{"formula": "lithium lanthanum telluride LiLaTe2", "sg": "P3m1", "xc": "GGA-PBEsol", "elastic tensor component C13 [GPa]": 16.71, "elastic tensor component C33 [GPa]": 39.77, "elastic tensor component C44 [GPa]": 1.18, "ν_VRH": 0.391}